Computed values

Task: estimate the r2SCAN result for HfW2N3 (space group P2/m).
Answer: density of states within about 0.4 eV of the Fermi level 0.495 states/eV per atom

Q: What does rev-vdW-DF2 give for SnWO5 (space group Pmma)?
A: The density of states within about 0.4 eV of the Fermi level is 0.166 states/eV per atom.